Calculated properties

shorted FeCAP made of (001)-oriented Pca21 Hf0.5Zr0.5O2 and (111)-oriented, nitrogen-terminated TiN electrodes, 8 cation planes thick, ordered alloy, rock-salt TiN strained to fit the film, abrupt single-domain model, polarization counted from cubic fluorite, with 1/2 H added for each outermost cation at its top interface by PBEsol on r2SCAN+rVV10 geometries (remark: not checked against measurements; an electrode reconstructed; such voltages were far off in lab checks, mostly with the wrong sign) -> built-in potential at zero displacement field (top minus bottom electron barrier) -0.32 V
wurtzite AlN [P63mc], Na on Al's site, charge -1, spin 1/2, about Cs symmetry, nucleus: Al with 4 N at 1.87 to 1.88 Å, 1.88 Å from the atom with the most spin, mean of 2 alike by DD-PBE0 on HSE06 geometries -> ²⁷Al CQ 4.13 MHz, ∫(ρ↑ − ρ↓) dV over the atom's Voronoi cell -0.003 electrons
amorphous indium-zinc oxide (2:1 In:Zn), Zn atom (bonded to 4 O; 3.46 Å from the defect) at an O vacancy holding two H (charge 0; as two H on metals; the missing O was bonded to 4 In; nearest metals In at 2.1 Å, In at 2.3 Å, In at 2.4 Å, In at 2.8 Å and Zn at 3.7 Å) by LAK on r2SCAN geometries (remark: such values missed their lab check; a learned potential made the glass) -> C_Q (e²qQ/h) of ⁶⁷Zn 19.7 MHz
amorphous In2O3 with an amorphous HfO2 overlayer, O vacancy with added N (charge -1; at the interface; nearest its centre are N at 0.0 Å, Hf at 2.1 Å and Hf at 2.1 Å) in a stack by PBEsol on HSE06 geometries (remark: atoms' shifts narrowly missed their lab check; one small model of the interface) -> defect-induced chemical shift of the oxygen 1s binding energy (initial state, one atom, higher-valued of 2 environments at 3.3 Å from the defect centre) -0.17 eV, defect-induced O 1s core-level binding-energy shift without final-state effects, for an individual atom 3.4 Å from the defect centre -0.16 eV, defect-induced O 1s core-level binding-energy shift without final-state effects, for an individual atom 3.6 Å from the defect centre -0.24 eV
SiH3Cl(ads) → SiH3(ads) + Cl(ads) on Si-terminated tetragonal MoSi2(112), N(CH3)2-precovered at 4.0 nm⁻², surface cell area 1.24 nm² by RPBE//rev-vdW-DF2 (remark: not checked against measurements; an adsorbed state may be short-lived) -> ΔE_rxn (species adsorbed separately) 0.21 eV
rutile TiO2 [P42/mnm], Ru on Ti's site, charge -1, spin 1/2, about D2h symmetry by DD-PBE0 on HSE06 geometries -> total oxygen spin population 0.18 electrons, total ruthenium spin population 0.80 electrons, total titanium spin population 0.02 electrons
O_i in the interfacial region of SiO2 on Si(111), depth 0.7 Å in Si (interface 1), bonded to 2 Si in charge state 0 and to 2 Si in charge state -2 by HSE06 (remark: one site in one model; one charge is only metastable; its rebonding leaves an atom further out short of a bond; this method missed its lab check) -> thermodynamic charge-state transition energy (0/-2) measured from the valence band top of amorphous SiO2 5.96 eV, separation between the amorphous SiO2 conduction-band edge and the 0/-2 trap level, EC − Et 1.51 eV, defect level (-1/-2) above EV of silicon 1.34 eV, (-1/-2) charge transition level below the CBM of Si -0.22 eV, thermodynamic charge-state transition energy (-1/-2) measured from the valence band top of amorphous SiO2 4.84 eV, separation between the amorphous SiO2 conduction-band edge and the -1/-2 trap level, EC − Et 2.63 eV
(10-14) CoCl2 with one additional CoCl2 unit, reaction Co(CO)* + CO(g) → Co(CO)2* at the added Co atom (originally bonded to 4 Cl), 1.49 nm² surface cell by r2SCAN+rVV10 (remark: not checked against measurements) -> reaction energy ΔE for taking up the ligand -0.95 eV
bare (001) surface of monoclinic HfO2, O atom (bonded to Ru) of intact adsorbed RuO4, θ = 0.95 nm⁻² by r2SCAN on r2SCAN+rVV10 geometries (remark: the surface is metastable, as it has a lower form; a bond of the surface opens; less sure, as electrons probably drifted into a level that the hole pulls down) -> Bader atomic charge q(O) in the core-hole final state, hole charge counted -0.34 e, ΔN_Bader of the adsorbate (core-hole state minus ground state, overestimates charge transfer) 0.55
the aqueous cleavage of the Si-O bond of SiF3-OAl(OH)3⁻ (a cluster model of a silicate of Al) by OH⁻, 3 further explicit waters, etchant at 1 mol/L, associative path by LC-ωPBE-D3(BJ)/SMD//B3LYP-D4 (remark: this method missed its lab check; continuum solvation is poor at so high a charge; includes the metal's uptake of water; the metal may hold too few waters; forms with a further bridge, which can be much lower, were left out) -> G_rel of the reactant complex (RC) at 25 °C, with the infinitely separated reactants set to zero 25.0 kJ mol⁻¹, free energy of intermediate 1 (adduct) at 25 °C with respect to the separated reactants 42.6 kJ mol⁻¹, Gibbs free energy of the second intermediate (adduct) relative to the separated reactants at 25 °C -37.3 kJ mol⁻¹, free energy of the third transition state (2 hydrogen transfers) relative to the isolated reactants at 25 °C 22.9 kJ mol⁻¹, G(INT3, adduct) − G(separated reactants) at 25 °C 7.9 kJ mol⁻¹, free energy ΔG at 25 °C of transition state 4 (formation of the Si-O bond) relative to the free reactants 33.2 kJ mol⁻¹
a-In–Ga–Zn–O with cation ratio In:Ga:Zn = 2:1:3, O atom (bonded to 2 In and 2 Zn; 2.66 Å from the defect) at interstitial H (charge -1; as H on metal; nearest metals Zn at 1.7 Å, Zn at 1.9 Å, Zn at 2.5 Å, Zn at 2.8 Å and Zn at 3.1 Å) by r2SCAN (remark: such values missed their lab check; a learned potential made the glass; usually not the lowest form at this charge; includes a lasting rearrangement of the glass) -> ¹⁷O quadrupolar coupling constant C_Q -2.01 MHz, quadrupole asymmetry parameter η 0.34
bare Co(0001), ordered monolayer of the carboxylic acid C13H23F3O2 (R-COOH → RCOO* + ½ H2, R = 12,12,12-trifluorododecyl), 4.76 molecules per nm², 1 per cell by optB88-vdW on rev-vdW-DF2 geometries (remark: this kind of calculation missed its lab check; such changes were mostly too negative; noisy by about 0.05 eV) -> ΔWF upon coating 0.04 eV